Calculated properties

When the (310) surface of Nb3Ni in Pm-3n (no spin) is calculated with r²SCAN, the surface energy per unit area is 2.61 J/m2.
When V2CuSn in P42/mmc is calculated with r²SCAN, the largest atom-resolved magnetic moment is 1.62 μB, the magnetization is 0.00 T, the unsigned degree of spin polarisation at EF is 0.00 % and the energy by which FM order is favored over the best competing order is -154 meV per magnetic atom.
We ran r2SCAN+U on double perovskite Ca2FeOsO6(0 0 1) (remark: may be polar) and found that its surface energy per unit area is 1.42 J/m2.
When SrNbO2 (strontium niobium oxide) in I4/mmm, No. 139 is calculated with r²SCAN, the density ρ is 5.82 g/cm^3, the energy relative to the most stable decomposition products is 81 meV atom⁻¹, the cohesive energy per atom is 6.08 eV atom⁻¹ and the DOS(EF) is 0.29 per eV per atom.
We ran r²SCAN on the (1 3 1) facet of CoNi4Pt intermetallic in Cmmm, No. 65 and found that its vacuum work function is 4.95 eV.
When CuAuCrO5 (copper gold chromium oxide) in P-1, No. 2 is calculated with r2SCAN+U, the formation energy is -1.03 eV atom⁻¹.
We ran r2SCAN+rVV10 on Ag2CuSbO4 in Cmmm, No. 65 and found that its net magnetization is 0.00 μB per atom.
We ran HSE on Sr4VO6 in I4/mmm and found that its net magnetization is 0.09 μB per atom.